r2SCAN+rVV10 run on Hf(NEtMe)4 adsorbed on bare cubic TaN(100), distorted, coverage 0.65 per nm², intact (remark: the thin slab distorts; the surface is metastable, as it has a lower form) finished: surface deformation energy = 0.79 eV, adsorbate deformation energy = 2.61 eV, adsorbate-slab interaction energy, excluding deformation energies = -7.32 eV, non-local van der Waals contribution to the adsorption energy = -1.56 eV
r2SCAN+rVV10 run on tBuCOOH adsorbed on Co(0001), with a full layer of H in fcc hollows, molecularly adsorbed at 1.19 per nm² finished: surface deformation energy = 0.01 eV, adsorbate deformation energy = 0.01 eV, adsorbate-slab interaction energy, excluding deformation energies = -0.51 eV, non-local van der Waals contribution to the adsorption energy = -0.38 eV
r2SCAN+rVV10 run on TiCl4 adsorbed on fluorinated α-Al2O3(0001), with 5.1 terminal F and 5.1 bridging F per nm², coverage 0.73 per nm², intact finished: surface deformation energy = 1.51 eV, adsorbate deformation energy = 1.15 eV, adsorbate-slab interaction energy, excluding deformation energies = -3.53 eV, non-local van der Waals contribution to the adsorption energy = -0.36 eV, change in zero-point vibrational energy on adsorption = 0.03 eV, highest normal-mode wavenumber of the adsorbate in the harmonic approximation = 526 cm⁻¹
r2SCAN+rVV10 run on MeOH adsorbed on fluorinated rutile TiO2(110), with 5.2 terminal F and 5.2 bridging F per nm², molecularly adsorbed at 0.87 per nm² (remark: the surface is metastable, as it has a lower form) finished: surface deformation energy = 0.96 eV, adsorbate deformation energy = 0.04 eV, adsorbate-slab interaction energy, excluding deformation energies = -1.60 eV, non-local van der Waals contribution to the adsorption energy = -0.23 eV, change in zero-point vibrational energy on adsorption = 0.09 eV, highest normal-mode wavenumber of the adsorbate in the harmonic approximation = 3449 cm⁻¹
r2SCAN+rVV10 run on H2O2 on clean Ir(111), molecularly adsorbed at 0.98 per nm² (remark: at best metastable, as a reacted form is lower in r2SCAN+rVV10) finished: surface deformation energy = 0.03 eV, adsorbate deformation energy = 0.02 eV, adsorbate-slab interaction energy, excluding deformation energies = -0.84 eV, non-local van der Waals contribution to the adsorption energy = -0.23 eV, change in zero-point vibrational energy on adsorption = 0.03 eV, highest normal-mode wavenumber of the adsorbate in the harmonic approximation = 3594 cm⁻¹
r2SCAN+rVV10 run on fluorinated m-HfO2(-111) (18.3 F/nm²) with adsorbed NbCl5, molecularly adsorbed at 0.76 per nm² (remark: partly dissociated, with a bond stretched by over 18%; the surface is metastable, as it has a lower form; a bond of the surface opens) finished: surface deformation energy = 2.18 eV, adsorbate deformation energy = 1.48 eV, adsorbate-slab interaction energy, excluding deformation energies = -4.82 eV, non-local van der Waals contribution to the adsorption energy = -0.40 eV, change in zero-point vibrational energy on adsorption = 0.03 eV, highest normal-mode wavenumber of the adsorbate in the harmonic approximation = 440 cm⁻¹
r2SCAN+rVV10 run on Hf(NEtMe)4 adsorbed on Mo(110), with half a layer of O in threefold hollows (2×1), molecularly adsorbed at 0.55 per nm² (remark: at best metastable, as a reacted form is lower in r2SCAN+rVV10) finished: surface deformation energy = 0.73 eV, adsorbate deformation energy = 2.61 eV, adsorbate-slab interaction energy, excluding deformation energies = -5.69 eV, non-local van der Waals contribution to the adsorption energy = -1.52 eV
r2SCAN+rVV10 run on MoOCl4/NH-terminated TiN(111), NH filling the next N layer, molecularly adsorbed at 1.08 per nm² (remark: an idealized termination) finished: surface deformation energy = 0.11 eV, adsorbate deformation energy = 0.22 eV, adsorbate-slab interaction energy, excluding deformation energies = -3.21 eV, non-local van der Waals contribution to the adsorption energy = -0.48 eV, change in zero-point vibrational energy on adsorption = 0.00 eV, highest normal-mode wavenumber of the adsorbate in the harmonic approximation = 1066 cm⁻¹
r2SCAN+rVV10 run on BuNH2 adsorbed on 4H-SiC(0001), with one OH on each top Si atom, molecularly adsorbed at 1.02 per nm² (remark: an idealized termination) finished: surface deformation energy = 0.41 eV, adsorbate deformation energy = 0.04 eV, adsorbate-slab interaction energy, excluding deformation energies = -1.20 eV, non-local van der Waals contribution to the adsorption energy = -0.33 eV
r2SCAN+rVV10 run on benzene adsorbed on bare Rh(111), molecularly adsorbed at 1.01 per nm² finished: surface deformation energy = 0.39 eV, adsorbate deformation energy = 0.96 eV, adsorbate-slab interaction energy, excluding deformation energies = -4.15 eV, non-local van der Waals contribution to the adsorption energy = -0.71 eV
r2SCAN+rVV10 run on HF adsorbed on Si(110), with one H on each top Si atom, coverage 0.80 per nm², intact finished: surface deformation energy = 0.01 eV, adsorbate deformation energy = 0.01 eV, adsorbate-slab interaction energy, excluding deformation energies = -0.17 eV, non-local van der Waals contribution to the adsorption energy = -0.05 eV, change in zero-point vibrational energy on adsorption = 0.04 eV, highest normal-mode wavenumber of the adsorbate in the harmonic approximation = 3843 cm⁻¹
r2SCAN+rVV10 run on SiH3(NMe2) adsorbed on fluorinated bixbyite Y2O3(111), with 3.1 bridging F per nm², coverage 0.52 per nm², intact finished: surface deformation energy = 0.58 eV, adsorbate deformation energy = 2.02 eV, adsorbate-slab interaction energy, excluding deformation energies = -4.08 eV, non-local van der Waals contribution to the adsorption energy = -0.43 eV
r2SCAN+rVV10 run on aniline adsorbed on hydroxylated monoclinic ZrO2(-111), with 4.5 bridging OH per nm², molecularly adsorbed at 0.75 per nm² (remark: a bond of the surface opens) finished: surface deformation energy = 0.69 eV, adsorbate deformation energy = 0.08 eV, adsorbate-slab interaction energy, excluding deformation energies = -2.24 eV, non-local van der Waals contribution to the adsorption energy = -0.49 eV
r2SCAN+rVV10 run on (1,3-cyclohexadiene)(methylcyclopentadienyl)iridium adsorbed on bare Cu(111), molecularly adsorbed at 0.67 per nm² finished: surface deformation energy = 0.01 eV, adsorbate deformation energy = 0.02 eV, adsorbate-slab interaction energy, excluding deformation energies = -0.97 eV, non-local van der Waals contribution to the adsorption energy = -0.58 eV
r2SCAN+rVV10 run on atomic N adsorbed on hydroxylated hexagonal La2O3(0001), with 10.0 OH per nm², coverage of 0.83 nm⁻² (remark: one of several forms of this termination; the surface is metastable, as it has a lower form; a bond of the surface opens) finished: surface deformation energy = 1.43 eV, adsorbate-slab interaction energy, excluding deformation energies = -3.37 eV, non-local van der Waals contribution to the adsorption energy = -0.09 eV, change in zero-point vibrational energy on adsorption = 0.09 eV, highest normal-mode wavenumber of the adsorbate in the harmonic approximation = 1175 cm⁻¹
r2SCAN+rVV10 run on (2,4-dimethylpentadienyl)(ethylcyclopentadienyl)ruthenium adsorbed on dried amorphous SiO2, with strained, exposed Si and 1.4 free OH per nm², molecularly adsorbed at 0.69 per nm² (remark: one small patch, and a learned potential made the glass; the surface is metastable, as it has a lower form) finished: surface deformation energy = 1.52 eV, adsorbate deformation energy = 1.26 eV, adsorbate-slab interaction energy, excluding deformation energies = -3.87 eV, non-local van der Waals contribution to the adsorption energy = -0.55 eV
r2SCAN+rVV10 run on MeNH2 adsorbed on bare C54-TiSi2(001), molecularly adsorbed at 0.64 per nm² (remark: the thin slab distorts; the surface is metastable, as it has a lower form) finished: surface deformation energy = 0.06 eV, adsorbate deformation energy = 0.02 eV, adsorbate-slab interaction energy, excluding deformation energies = -1.59 eV, non-local van der Waals contribution to the adsorption energy = -0.21 eV
r2SCAN+rVV10 run on phenol adsorbed on bare CoSi2(111), ending in a Si-Co-Si trilayer, molecularly adsorbed at 0.91 per nm² finished: surface deformation energy = 0.48 eV, adsorbate deformation energy = 1.87 eV, adsorbate-slab interaction energy, excluding deformation energies = -3.19 eV, non-local van der Waals contribution to the adsorption energy = -0.59 eV
r2SCAN+rVV10 run on BCl3 adsorbed on bare InP(110), coverage 0.68 per nm², intact finished: surface deformation energy = 0.41 eV, adsorbate deformation energy = 1.87 eV, adsorbate-slab interaction energy, excluding deformation energies = -3.73 eV, non-local van der Waals contribution to the adsorption energy = -0.34 eV, change in zero-point vibrational energy on adsorption = 0.00 eV, highest normal-mode wavenumber of the adsorbate in the harmonic approximation = 733 cm⁻¹
r2SCAN+rVV10 run on HfCp(NMe2)3 adsorbed on bare AlN(10-10), molecularly adsorbed at 0.59 per nm² (remark: partly dissociated, with a bond stretched by over 18%; at best metastable, as a reacted form is lower in r2SCAN+rVV10) finished: surface deformation energy = 1.99 eV, adsorbate deformation energy = 6.09 eV, adsorbate-slab interaction energy, excluding deformation energies = -12.30 eV, non-local van der Waals contribution to the adsorption energy = -1.08 eV
r2SCAN+rVV10 run on ZnEt2 adsorbed on β-Si3N4(0001) with 6.0 OH and 6.0 NH per nm², coverage 0.67 per nm², intact (remark: the surface is metastable, as it has a lower form) finished: surface deformation energy = 0.12 eV, adsorbate deformation energy = 0.06 eV, adsorbate-slab interaction energy, excluding deformation energies = -0.81 eV, non-local van der Waals contribution to the adsorption energy = -0.38 eV
r2SCAN+rVV10 run on GaMe3 adsorbed on bare amorphous InGaZnO4, molecularly adsorbed at 0.86 per nm² (remark: one small patch, and a learned potential made the glass; at best metastable, as a reacted form is lower in r2SCAN+rVV10) finished: surface deformation energy = 0.45 eV, adsorbate deformation energy = 0.74 eV, adsorbate-slab interaction energy, excluding deformation energies = -2.92 eV, non-local van der Waals contribution to the adsorption energy = -0.35 eV
r2SCAN+rVV10 run on RuCp2 adsorbed on bare β-Mo2N(001), coverage 0.69 per nm², intact (remark: partly dissociated, with a bond stretched by over 18%; the surface is metastable, as it has a lower form; a bond of the surface opens) finished: surface deformation energy = 1.90 eV, adsorbate deformation energy = 7.58 eV, adsorbate-slab interaction energy, excluding deformation energies = -11.77 eV, non-local van der Waals contribution to the adsorption energy = -1.17 eV
r2SCAN+rVV10 run on CF2 on the bare MgO(100) surface, molecularly adsorbed at 0.71 per nm² (remark: at best metastable, as a reacted form is lower in r2SCAN+rVV10) finished: surface deformation energy = 0.75 eV, adsorbate deformation energy = 0.72 eV, adsorbate-slab interaction energy, excluding deformation energies = -3.22 eV, non-local van der Waals contribution to the adsorption energy = -0.18 eV, change in zero-point vibrational energy on adsorption = 0.08 eV, highest normal-mode wavenumber of the adsorbate in the harmonic approximation = 1066 cm⁻¹